According to DFT (PBEsol), orthorhombic ordered MgSe0.5Te0.5 (Pmc21, No. 26) (Pm chemical order, 67% hetero-pairs) has a mean atomic volume of 29.6 A^3/atom.